* Li2UBr6 (#163), sheet, number of layers: 1: rVV10+SOC (remark: not the ground state; doubtful) calculated energy gap 0.2 eV
* In2HfO5, (001) film, slab thickness of about 11 Å, surface indexed in the ordered cell: hybrid DFT (HSE06) calculated energy gap 3.6 eV
* ordered In0.5Ga0.5Sb (#26): hybrid DFT (HSE06) calculated energy gap 0.4 eV [experiment: In0.5Ga0.5Sb (alloy, F-43m): band gap = 0.34 eV]
* Ba2Zn, (110) film, about 12 Å thick, with hafnium in place of the outermost barium: hybrid DFT (HSE06) density of states within about 0.2 eV of the Fermi energy 0.678 states/eV per atom
* In3GaTeSeS2 (#6): DFT (PBEsol) average distance d_avg from In to the 4 nearest atoms 2.662 Å
* RhIr8 (#139): DFT (PBEsol) (remark: doubtful) density of states within about 0.4 eV of the Fermi energy 0.966 states/eV per atom
* TiAl3, (111) film, about 11 Å thick, with platinum in place of the outermost aluminum: BEEF-vdW density of states within about 0.2 eV of the Fermi energy 0.709 states/eV per atom
* Sn2Nb2O7 (#12), Ga_Sn, x_Ga = 25%: revPBE0 (remark: doubtful: differences from other cells or methods may come from unequal k-meshes, smearings or other settings) maximum local spin moment 0.425 μB
* c-BP, (110) slab, 19.2 Å thick film: DFT (LDA) IP 5.7 eV
* Mg5SbZn3S9 (P1), far pair: DFT (LDA) calculated HOMO-LUMO gap 0.646 eV
* Ga2In2P3As (Cmm2): PET-OMat-S+D3(BJ) (machine-learned potential) Debye temperature ΘD from the average sound velocity 315.6 K
* Nb5SnGe2 (#69), Nb_Sn^×, supercell of 32 atoms: DFT (r2SCAN) density of states within about 0.4 eV of the Fermi energy 0.478 states/eV per atom